formula  space group  case  method  result  lab value
Ba$_{3}$B$_{6}$Ge$_{2}$O$_{16}$  P$\bar{1}$  -1% isotropic strain within the (001) plane  GGA-PBEsol  unit cell dimension a 5.046 Å; cell length b 7.569 Å; c lattice constant 8.667 Å; ρ 4.624 g/cc; ⟨d$_{NN}$⟩ 1.597 Å; shortest O–neighbor distance in the first coordination shell 1.340 Å  -
TaSnS$_{2}$  P6$_{3}$/mmc  +1% isotropic strain within the (0001) plane  r²SCAN  unit cell dimension a 3.360 Å; c lattice constant 17.46 Å; ρ 7.078 g/cc; ⟨d$_{NN}$⟩ 2.564 Å; shortest S–neighbor distance in the first coordination shell 2.477 Å; distance from sulfur to the furthest atom in its first coordination sphere 2.477 Å  unstrained TaSnS2 (P63/mmc): a = 3.28 Å (powder, X-ray diffraction); unstrained TaSnS2 (P63/mmc): density 7.31 g/cm³ (density from cell, neutron powder diffraction)